{"compound": "a single W adatom on Pt(111) under 1.5% of biaxial tension", "method": "GGA-PBEsol", "minimum adatom–Pt distance in the ground-state adsorption geometry [angstrom]": 2.32, "height h at the preferred adsorption site, above the top atom of the clean surface [angstrom]": 1.47, "Bader charge at the lowest-energy site [e]": 1.05, "unsigned Hirshfeld spin moment of the adatom in its ground-state adsorption site [μB]": 0.00, "energy in the hcp hollow less that in the fcc hollow [eV]": 0.156}